## Ge2N2O (110) (Imm2), 11.8 Å thick film
MACE-MPA-0 (machine-learned potential) results
specific surface energy: 1.5 J/m²

## Re2N (10-10) (P63/mmc), 7.4 Å thick film
PBE results
remark: doubtful: it includes the strain energy of another functional's geometry
specific surface energy: 2.8 J/m²

## Nb2CO (11-20) (P-6m2), 6.0 Å thick film
SevenNet-0 (machine-learned potential) results
specific surface energy: 1.7 J/m²

## Pt (platinum) (Fm-3m), (001) facet, 13.7 Å thick film
PET-OMAD-S (machine-learned potential) results
specific surface energy: 2.1 J/m²
experiment: Pt (Fm-3m): mean surface energy 2.28 J/m² (solid at melting point)

## Ag3O4 (P21/c), (010) surface, 9.2 Å film
r2SCAN+D3(BJ) results
remark: doubtful: it includes the strain energy of another functional's geometry
specific surface energy: 1.3 J/m²

## Mg5ZnO6 (100) (C2/m), 19.2 Å thick film
SevenNet-l3i5 (machine-learned potential) results
specific surface energy: 0.8 J/m²

## Ti2IrNiSi2 (100) (Pmn21), 5.6 Å thick film
LDA results
remark: doubtful: it includes the strain energy of another functional's geometry
specific surface energy: 2.8 J/m²

## CaMgH4 (100) (P21/m), 5.8 Å thick film
PBE results
specific surface energy: 0.7 J/m²